At the HSE06 hybrid DFT level, oxygen vacancy in amorphous In–Ga–Zn–O (In:Ga:Zn = 3:2:1) (mean over 4 sites with 1 In + 1 Ga + 1 Zn around the O site, Fermi level at the conduction band minimum, against ½O2) (remark: a learned potential made the glass; not checked against measurements; some of its traps are shallow in r2SCAN, and may ionise in a larger cell) shows a formation energy of the defect in the 0 charge state of 3.54 eV.
At the r²SCAN+rVV10 + transition-state theory with a kT/h prefactor level, an N dangling bond (backed by three Ga) near the interface of Si3N4 on the polar faces of GaN (1.0 Å into the GaN from interface 2, the N face, (000-1), of GaN against Si3N4, total charge 0, reaction: among the atoms of N• + H2, a step that breaks N-Si and forms N-H and Si-N) (remark: one path at one site in one model; a more direct path may be much lower; not checked against measurements) shows a log10 of the forward rate constant (s⁻¹) from the ZPE-corrected barrier at 125 °C of -0.8 and a log10 of the forward rate constant (s⁻¹) from the ZPE-corrected barrier at 400 °C of 5.0.
According to rev-vdW-DF2, the band of the antisymmetric N-H stretch of NH2 bonded to Si (one mode per cell) at the reacting site after the step Mo(CO)6 → Mo(CO)5* + CO on β-Si3N4(0001) with 6.0 NH2 and 6.0 NH per nm² (1.5 nm² cell) (remark: not checked against measurements; the product may have lower forms) has an infrared intensity per cell for polarization perpendicular to the surface of 0.5 km/mol.
According to DFT (PBEsol), phosphorus substituting for molybdenum at the (211) twin boundary in C11b MoSi₂ (one solute atom per 0.85 nm²) (remark: not checked against measurements; the solute relaxes over 1 Å off that site) has a lowest segregation energy, referenced to a substitutional site in bulk MoSi₂ (negative values favour segregation) of -2.30 eV.
At the r²SCAN+rVV10 level, Al₀.₇₅Sc₀.₂₅N in the NaCl (B1) structure containing 4.17% yttrium on the metal sites (stress-free, one quasi-random Al34Sc12Y2N48 cell) shows an effective number of nearest neighbors of Al of 5.8, a mean Al bond length of 2.070 Å, an effective number of nearest neighbors of Sc of 5.9, a mean Sc bond length of 2.163 Å, an effective number of nearest neighbors of Y of 5.9 and a mean Y bond length of 2.225 Å.
According to HSE06 on r²SCAN geometries, an O atom (neighbours Ga at 1.81 Å (which has 4 O), Ga at 1.84 Å (3 O), Zn at 2.03 Å (5 O); 3.06 Å from the defect) at an O vacancy holding one H (charge 0; as H on metal; the missing O was bonded to 2 Ga and 1 Zn; nearest metals Ga at 1.8 Å, Ga at 2.0 Å, Zn at 2.4 Å, Ga at 3.6 Å and Ga at 3.7 Å) in Ga-Zn-O in the amorphous phase (Ga:Zn at. ratio 1:1) (remark: a learned potential made the glass; this form is never the stable one in HSE06) has a s-orbital spin population in the atom's PAW sphere of 0.005 electrons and a p spin population ρ_p inside the atom's PAW sphere of 0.052 electrons.
According to HSE06 on r²SCAN geometries, a Ga atom (neighbours O at 1.81, 1.87, 1.88 and 1.88 Å; nearest metal Zn at 2.89 Å; 3.08 Å from the defect) at interstitial H (charge 0; as H on metal; nearest metals Zn at 1.9 Å, In at 2.2 Å, Ga at 2.2 Å, Ga at 3.1 Å and Ga at 3.3 Å) in non-crystalline In–Ga–Zn oxide with [In]:[Ga]:[Zn] = 1:3:2 (remark: a learned potential made the glass; the structure isn't a minimum in HSE06; this form is never the stable one in HSE06) has a s-orbital spin population in the atom's PAW sphere of -0.001 electrons, a p spin population ρ_p inside the atom's PAW sphere of -0.002 electrons and a d contribution to the atomic spin moment inside the PAW sphere of 0.002 electrons.
At the transition-state theory on RPBE//r²SCAN+rVV10 level, the reaction Si3H8(g) + H* → Si2H5* + SiH4(g) (exchange with a surface group; the molecule's Si atom gives one of its own H atoms to the leaving group, and takes the surface's) at a surface Si atom on H-covered Si(110) (1.25 nm² cell) (remark: not checked against measurements) shows a log10 of the reaction rate per free site in s⁻¹ from the gas at 1 Torr and 400 °C of -13.7, a log10 of the reaction rate per free site in s⁻¹ from the gas at 1 Torr and 600 °C of -10.1, a log10 of the reaction rate per free site in s⁻¹ from the gas at 1 Torr and 800 °C of -7.9 and a log10 of the reaction rate per free site in s⁻¹ from the gas at 1 Torr and 1000 °C of -6.3.